With r²SCAN, we obtain for a Zn atom (bonded to 2 O and 2 H; to 3 O without the defect; 1.61 Å from the defect) at an O vacancy holding two H (charge 0; as two H on metals; the missing O was bonded to 3 Zn; nearest metals Zn at 1.6 Å, Zn at 2.1 Å, Zn at 2.3 Å, Zn at 3.1 Å and In at 3.7 Å) in amorphous InGaZnO4 generated with a cooling rate of 270 K/ps (remark: such values missed their lab check; a learned potential made the glass) a quadrupole coupling C_Q of ⁶⁷Zn of 26.9 MHz and a field-gradient asymmetry η of 0.37.
Calculations on an isolated neutral Xe–La atom pair (in the lowest electronic state located) with scalar-relativistic r²SCAN yield an energy of the next electron configuration found above the lowest (1 Å apart) of 0.73 eV, an energy of the next electron configuration found above the lowest (1.1 Å apart) of 0.54 eV, an energy of the next electron configuration found above the lowest (1.2 Å apart) of 0.19 eV, an energy of the next electron configuration found above the lowest (1.3 Å apart) of 0.05 eV, an energy of the next electron configuration found above the lowest (1.4 Å apart) of 0.17 eV and an energy of the next electron configuration found above the lowest (1.5 Å apart) of 0.30 eV.
Calculations on Ce-doped orthorhombic Pbcn Hf0.5Zr0.5O2 with 3.12% of cation sites doped (zero stress, one Zr16Hf15CeO64 special quasirandom structure (SQS)) with r²SCAN+rVV10 yield a mean Bader charge of Ce of 2.43 e, a mean Bader charge of Hf of 2.74 e, a mean Bader charge of Zr of 2.70 e and a mean Bader charge of O of -1.35 e.
With r²SCAN on r²SCAN+rVV10 geometries, we obtain for a surface Co atom (bonded to H and 9 Co, and to S of the adsorbate; 0.1 Å above the adsorbate-free surface's top heavy atom) beside reacted PhSH (split into C6H5S (on Co) and H (on Co)) on bare (0001)-oriented cobalt surface (adsorption density 1.19 nm⁻²) (remark: other products may be lower) a Bader charge of Co (ground state) of 0.16 e, a Bader charge of Co (with the core hole, counting its charge) of 0.03 e, a local spin moment of Co (ground state) of 1.72 μB and a local spin moment of Co (with the core hole) of 0.43 μB.
Calculations on the product complex of the gas-phase ligand exchange Co(tmeda)Cl2 + AlH3 → CoH(tmeda)Cl + AlH2Cl (quartet; tmeda: tetramethylethylenediamine) with PW6B95-D3(BJ)//ωB97X-D3(BJ) (remark: not checked against measurements) yield an enthalpy at 298 K relative to the separated reactants of -138.1 kJ/mol.
With PBE0-D3(BJ)//ωB97X-D3(BJ), we obtain for the gas-phase dissociative electron attachment e⁻ + styrene → Ph⁻ + C2H3 (remark: not checked against measurements) a thermochemical threshold energy at 0 K of 3.94 eV.
With r²SCAN-D4/SMD//B3LYP-D4 with 12 explicit outer waters, we obtain for the aqueous equilibrium [VF3(H2O)3] + F⁻ ⇌ [VF4(H2O)2]⁻ + H2O (remark: the same calculation in ωB97M-V/SMD missed its lab check; the method's mean absolute error on like measurements is 1.9 log units) a log10 of the binding constant at 25 °C of 1.2.
Calculations on an O atom (bonded to 4 In; to 3 In without the defect; 2.57 Å from the defect) at interstitial H (charge -1; as H on metal; nearest metals In at 1.9 Å, In at 2.3 Å, In at 2.9 Å, Ga at 3.1 Å and Ga at 3.4 Å) in a-In–Ga–Zn–O with cation ratio In:Ga:Zn = 10:1:1 with r²SCAN (remark: such values missed their lab check; a learned potential made the glass; usually not the lowest form at this charge; the sign means little, as η is near 1) yield a quadrupole coupling C_Q of ¹⁷O of -1.32 MHz and a field-gradient asymmetry η of 0.93.
With HSE, we obtain for Fe on Zr's site in monoclinic ZrO2 (P21/c) (in its lowest form at each charge) (remark: the supercell may bias an open shell's anisotropy; not checked against measurements) a slope of the formation energy with tensile biaxial strain in the (001) plane (charge -1, Fermi level at the valence band top) of 36 meV/% and a slope of the formation energy with tensile strain under uniaxial stress along [100] (charge -1, Fermi level at the valence band top) of -18 meV/%.
Calculations on the product complex of the gas-phase ligand exchange Ga(CH3)3 + AlH(CH3)2 → GaH(CH3)2 + Al(CH3)3 (singlet) with ωB97X-D3(BJ) yield an entropy at 298 K and 1 bar relative to the separated reactants of -179.6 J/(mol K), a Ga-Al distance (additional bond between the two reactants) of 2.57 Å, a Ga-Al Mayer bond order (additional bond between the two reactants) of 0.27, a Ga-C distance (additional bond between the two reactants) of 2.20 Å, a Ga-C Mayer bond order (additional bond between the two reactants) of 0.52 and a total Hirshfeld charge on the first reactant's atoms of -0.09 e.
With rev-vdW-DF2, we obtain for the reaction Al(C2H5)3* → Al(C2H5)2* + C2H5* on Al/Ni-terminated NiAl(110) precovered with 6.4 Cl per nm² (0.94 nm² cell) (remark: this method missed its lab check on clean surfaces' barriers; the layer rearranges into a higher form than its reference, and a lower one may exist; the search may have missed a lower arrangement of the layer) an energy of the transition state relative to the gas-phase reactant of -0.65 eV.
With B3LYP-D4/C-PCM, we obtain for the Si-O bond-breaking step in the aqueous etch of Si(OSiH3)2(CH3)-OSiH3 (low-k organosilicate glass cluster model) by two HF (1 M pre-complexed etchant, +3 explicit H2O, direct reaction, no adduct formed) (remark: this method missed its lab check) a Gibbs energy rise at 25 °C (between the two points that set ωB97M-V's barrier) of 89.7 kJ/mol.
With HSE06 + Boltzmann transport with a constant relaxation time, we obtain for TiRe (#221) (relaxed using the r2SCAN functional) (remark: the same calculation in r2SCAN missed its lab check on Hall coefficients for a constant mean free path) an ordinary weak-field Hall coefficient at 295 K (negative if electron-like) of 1.33 ×10⁻¹⁰ m³/C.
With r²SCAN, we obtain for a Zn atom (bonded to 4 O; 3.69 Å from the defect) at an O vacancy (charge 0; the missing O was bonded to 1 In, 1 Ga and 2 Zn; nearest metals Zn at 1.6 Å, Ga at 1.8 Å, Zn at 1.8 Å, In at 2.9 Å and Zn at 3.4 Å) in a-In–Ga–Zn–O with cation ratio In:Ga:Zn = 2:1:2 (remark: not checked against measurements; a learned potential made the glass; with the core hole its sign may differ) an initial-state Zn 1s binding-energy shift (relative to its element's mean in the defect-free film) of 0.17 eV and an initial-state Zn 1s binding-energy shift (relative to the same atom without the defect) of -0.13 eV.
Calculations on Si–N bond cleavage by aqueous HF2⁻ in the silicon nitride cluster model Si(NH2)3-NH2 (3 extra explicit H2O, [etchant] = 1 M, associative pathway) with r²SCAN-D4/SMD//B3LYP-D4 (remark: this method missed its lab check) yield a Gibbs energy of the reactant complex relative to the separated reactants (25 °C) of 7.6 kJ/mol, a Gibbs energy of the first transition state relative to the separated reactants (Si-F forms, 25 °C) of 25.2 kJ/mol, a Gibbs energy of the first intermediate relative to the separated reactants (adduct, 25 °C) of -32.0 kJ/mol, a Gibbs energy of the second intermediate relative to the separated reactants (adduct, 25 °C) of -32.3 kJ/mol, a Gibbs energy of the second transition state relative to the separated reactants (Si-N breaks, 25 °C) of -6.5 kJ/mol and a Gibbs energy of the product complex relative to the separated reactants (25 °C) of -74.3 kJ/mol.
With ωB97M-V without VV10//ωB97X-D3(BJ), we obtain for gaseous Ni(CO)3(CNMe) (name: tricarbonyl(methyl isocyanide)nickel) a dipole moment of 5.57 D.
With r²SCAN, we obtain for Hf0.5Zr0.5O2 in the monoclinic P21/c phase (epitaxial constraint: polar phase (111), biaxial strain 0%, orientation of lowest energy for this phase, 1 SQS, Hf16Zr16O64) (remark: not checked against measurements; the monoclinic phase is strongly distorted) a calculated band gap of 4.8 eV.
With optB86b-vdW, we obtain for a MoSSe/MoSe2 heterobilayer with AbA CaC stacking (MoSSe on top, Se-Mo-S from bottom to top) (registry given bottom first, anions in caps, strained to a shared lattice constant a) (remark: not checked against measurements) a valence band maximum relative to the vacuum above of -6.004 eV and a conduction band minimum relative to the vacuum above of -4.777 eV.
Calculations on La-doped wurtzite Al0.67Sc0.33N with La on 8.33% of cation sites ((0001)-oriented film at -3% biaxial strain, single Al28Sc16La4N48 special quasirandom structure) with r²SCAN+rVV10 yield a volume per cation site of 23.76 Å³, a c/a ratio of 1.629, a mean internal parameter u of 0.3824 and a mean in-plane stress (positive if tensile) of -8.5 GPa.
Calculations on the ligand transfer Cl* + HCOOH → HCOO* + HCl, which hands HCOO to a top Mg atom (originally bonded to 5 Cl) on MgCl2(10-14) (1.56 nm² cell) with RPBE//r²SCAN+rVV10 (remark: not checked against measurements) yield an adsorption energy before reaction (negative if bound) of -0.52 eV, a reaction energy (from the separated reactants to the separated products) of 0.12 eV, a reaction energy (from the separated reactants to the adsorbed products, before desorption) of 0.28 eV, a desorption energy of the gaseous product of -0.17 eV and a reaction energy (from the separated reactants to the separated products, in the surface's lowest form found) of 0.14 eV.
Calculations on F⁺ fragment ion production via e⁻ + PO2F → PO2 + F⁺ + 2e⁻ in the gas phase with ωB97M-V//ωB97X-D3(BJ) (remark: not checked against measurements) yield a thermochemical threshold energy at 0 K of 22.58 eV.
With ωB97M-V//r²SCAN+rVV10, we obtain for the reaction O-H* + O-AlMeCl* → (O)2AlCl* + CH4 (later ligand exchange; following O-H* + AlMe2Cl → O-AlMeCl* + CH4; the grafted Al is bonded to one O and two OH of the surface) on hydroxylated α-Al2O3(0001) surface (15.3 bridging OH nm⁻²) (1.37 nm² surface cell) (remark: not checked against measurements) a reaction energy (to the separated products) of -1.28 eV, a reaction energy (to the adsorbed products, before desorption) of -1.48 eV and a desorption energy of the gaseous product of 0.20 eV.
Calculations on zinc blende AlN with Zn on 4.17% of the cation sites and V on 2.08% of the cation sites (stress-free, one quasi-random Al45Zn2VN48 cell) with r²SCAN (remark: not checked against measurements) yield a lattice constant a of 4.382 Å.
With DFT-LDA, we obtain for Al/Nb-substituted SrTiO3 in the perovskite structure (1 Ti-site Al and 1 Ti-site Nb per 8 f.u.) (lowest-energy configuration found, zero stress, space group Pm) (remark: not checked against measurements) a calculated band gap of 1.9 eV.
With transition-state theory on rev-vdW-DF2//r²SCAN+rVV10, we obtain for the reaction SiMe3(NHSiMe3) → hmds* + H* (by N-H scission, opening one of the surface's Si-O bonds; SiMe3(NHSiMe3) = hexamethyldisilazane) on amorphous SiO2 with a methylated surface, used as a model of SiOCH, having 2.8 Si-CH3 and 1.4 OH per square nanometer (lateral cell area 1.45 nm², under 10 Pa of gas) (remark: this method missed its lab check on sticking probabilities; a higher saddle may lie on the way; one patch of a glass that a learned potential made; the product can fall back, so it assumes a further step that takes 1 s; the saddle may be that of another motion; the slab may have a lower form; with estimated vibrations) a log10 of the net rate per site in s⁻¹, ignoring competing reactions (150 °C) of -29.6, a log10 of the net rate per site in s⁻¹, ignoring competing reactions (250 °C) of -27.1, a log10 of the net rate per site in s⁻¹, ignoring competing reactions (350 °C) of -25.3 and a log10 of the net rate per site in s⁻¹, ignoring competing reactions (450 °C) of -24.1.
Calculations on the gas-phase reaction [BCl2(NEtMe)]2 → 2 BCl2(NEtMe) with CCSD(T)//PBE0-D3(BJ) (remark: not checked against measurements) yield a dissociation enthalpy at 298 K of 67.6 kJ/mol.
With B2GP-PLYP-D3(BJ)//ωB97X-D3(BJ), we obtain for the gas-phase dissociation BuPO3H2 → CH3CHCH2CH2P(O)(OH)2 + H (parent molecule: butylphosphonic acid) (remark: not checked against measurements) a bond dissociation energy at 0 K of 4.10 eV.
With r²SCAN+rVV10, we obtain for Y/F co-substituted rutile TiO2 (2 Ti-site Y and 2 O-site F per 8 f.u.) (most stable arrangement identified, P1 cell fully relaxed at 0 GPa) (remark: not checked against measurements; the rutile cell is partly reconstructed) a calculated band gap of 3.1 eV.
Calculations on the reaction CH2CHCHCH2O* + O* → CH2CHCHCHO* + OH* on Rh(111) with harmonic transition-state theory on RPBE//rev-vdW-DF2 (remark: a lower path, on which other bonds change too, may exist; only an estimate, as no saddle converged) yield a log10 of the forward rate constant in s⁻¹ (200 °C, per site at unit coverages) of 1.3, a log10 of the forward rate constant in s⁻¹ (300 °C, per site at unit coverages) of 3.4, a log10 of the forward rate constant in s⁻¹ (400 °C, per site at unit coverages) of 5.0 and a log10 of the backward rate constant in s⁻¹ (300 °C, per site at unit coverages) of 0.3.
With B2GP-PLYP-D3(BJ)//ωB97X-D3(BJ), we obtain for the gas-phase dissociative electron attachment e⁻ + AlMe(OiPr) → Al(OiPr) + CH3⁻ (remark: not checked against measurements) a thermochemical threshold energy at 0 K of 1.39 eV.
With r²SCAN+rVV10, we obtain for the reaction SiMe2(nOct)(NMe2) → SiMe2(nOct)* + NMe2* (SiMe2(nOct)(NMe2) = (dimethylamino)dimethyl(octyl)silane) on bare Cu(111) (1.48 nm² cell) (remark: crowded by its periodic images) a Si-N distance at the transition state (a bond that the reaction breaks) of 2.53 Å and a lower bound on the transition state's imaginary frequency of 157 cm-1.
With r²SCAN+rVV10, we obtain for a (100)-oriented tetragonal HfO2 film (P42/nmc) sandwiched between short-circuited silicon-terminated CoSi2(001) electrodes (8 cation planes thick, clamped to the polar phase's lattice, pseudocubic indices, fourfold axis in the plane along the polar phase's long axis, fluorite-type CoSi2 strained to fit the film, abrupt single-domain model, at the wider of its two interfaces) (remark: not checked against measurements; the electrode is strained by up to 5.6%; the film's middle turned polar; the film reconstructed here) a distance from the film's outermost cations to the electrode's first plane of 2.46 Å, a buckling of the electrode's first plane of 0.12 Å, a Bader charge of the nearer half of the electrode of 2.66 e/nm², a mean Bader charge of the film's outermost O of -1.48 e and a greatest height of the film's O beyond its outermost cations of 0.83 Å.